Computed values

Formula, Space group, Case, Method, Remark, Result
C4H14I2CoN2O6, P2_1/c, -, PBEsol, doubtful, harmonic average of the effective mass of holes over crystal directions 4.627 m0
ScAlCl6, -, 2D sheet, PBEsol, doubtful, harmonic average of the effective mass of holes over crystal directions 0.924 m0
InTaO4, Cmcm, -0.8% biaxial strain in the (001) plane, r2SCAN, -, "harmonic average of the effective mass of holes over crystal directions 1.458 m0; energy relative to the unstrained structure 1.003 meV atom⁻¹; average in-plane normal stress (+ tensile, − compressive) -1.357 GPa"
C16H22Br6F2P2Sn, P-1, -, vdW-DF2, doubtful, harmonic average of the effective mass of holes over crystal directions 2.349 m0
C2H7N3O2, P-1, +2.4% biaxial strain in the (010) plane, HSE06+D3, doubtful: two programs disagree under rVV10, harmonic average of the effective mass of holes over crystal directions 3.897 m0
C3H9In, P42/n, at 4.5 GPa, mTASK, -, harmonic average of the effective mass of holes over crystal directions 1.316 m0
Ca3V2O8, C2/m, -, PBEsol, -, harmonic average of the effective mass of holes over crystal directions 2.196 m0
Mg2HgZnS4, I-42m, +2.25% shear strain between [100] and [001], r2SCAN, -, harmonic average of the effective mass of holes over crystal directions 0.498 m0; energy relative to the unstrained structure 1.150 meV atom⁻¹; shear stress 0.726 GPa
PbZnTe2, R3m, -, rVV10, -, harmonic average of the effective mass of holes over crystal directions 0.357 m0
Mo3Se2S2Te2, Cm, at 1.5 GPa, r2SCAN+rVV10, -, harmonic average of the effective mass of holes over crystal directions 0.912 m0
Cd3ZnS3Se, Amm2, -, LDA, -, harmonic average of the effective mass of holes over crystal directions 0.228 m0
Rb2TeSeS4, P1, -, r2SCAN+D3(BJ)-ATM, doubtful, harmonic average of the effective mass of holes over crystal directions 1.430 m0